Task: estimate the DFT (PBEsol) result for Cs4BeP2 [R-3m].
Answer: effective mass of electrons 0.33 m₀

Q: What does HSE06 hybrid DFT give for SnSi3S6 [R3]?
A: The effective mass of electrons is 0.67 m₀.

Task: estimate the r2SCAN+D3(BJ) result for a 2D sheet of WMo2SSe5 [Cm] (2 layers).
Answer: effective mass of electrons 0.48 m₀

Task: estimate the HSEsol result for K4NaAt5 [R-3m].
Answer: effective mass of electrons 0.26 m₀